{"formula": "Na2Pb2TeSe2", "sg": "R-3m", "xc": "r²SCAN+rVV10", "bulk modulus B [GPa]": 40}
{"formula": "AgMg2AlS4", "sg": "I-4", "xc": "r2SCAN", "E_form [eV per atom]": -1.27}
{"formula": "Nb2IF4", "sg": "Im-3m", "xc": "r²SCAN+rVV10", "V/N [Å^3/atom]": 21.6}
{"formula": "niobium diantimonide", "sg": "C2/m", "xc": "PBEsol", "shear modulus of elasticity [GPa]": 76, "tensile modulus [GPa]": 185}
{"formula": "stannic sulfide (101)", "sg": "Pnma", "xc": "r²SCAN+rVV10", "γ_surf [J/m^2]": 0.25}
{"formula": "Ta8Nb8InSe6S (001)", "sg": "Pmm2", "xc": "RPBE", "remark": "relaxed again to a c axis 29% longer than its try's", "energy of hydrogen adsorption with the revised Perdew–Burke–Ernzerhof (RPBE) functional [eV]": 0.10, "energy of nitrogen adsorption with the revised Perdew–Burke–Ernzerhof (RPBE) functional [eV]": -1.15, "RPBE adsorption energy of H relative to that of N [eV]": 1.25}
{"formula": "elpasolite Cs2NaLaF6", "xc": "r2SCAN", "shear modulus of elasticity [GPa]": 18, "tensile modulus [GPa]": 45}
{"formula": "Pb2OIF", "sg": "Cmme", "xc": "vdW-DF3-opt2", "ρ [g/cc]": 8.07, "energy above the convex hull of competing phases [meV/atom]": -45}
{"formula": "Ta3Sn2C2", "sg": "R-3m", "xc": "r2SCAN", "V/N [Å^3/atom]": 15.4}
{"formula": "M-type holmium orthotantalate", "xc": "r2SCAN", "remark": "4f moments left out", "net magnetization [μB per atom]": 0.00}
{"formula": "NiAs-type rhodium monotelluride (11-20)", "xc": "r²SCAN+rVV10", "vacuum work function [eV]": 4.66}
{"formula": "GeSbTe3", "sg": "R-3", "xc": "r²SCAN+rVV10", "net magnetization [μB per atom]": 0.00}
{"formula": "alpha-Y2TiO5", "xc": "r2SCAN", "shear modulus of elasticity [GPa]": 72, "tensile modulus [GPa]": 185}
{"formula": "CuAg5", "sg": "P4/nmm", "xc": "r2SCAN", "E_form [eV per atom]": 0.03}
{"formula": "Co3GeAs2", "sg": "Pnma", "xc": "r2SCAN", "net magnetization [μB per atom]": 0.00}
{"formula": "Mg4CrZn5Sn6As16", "sg": "P-4", "xc": "r²SCAN+rVV10", "net magnetization [μB per atom]": 0.00}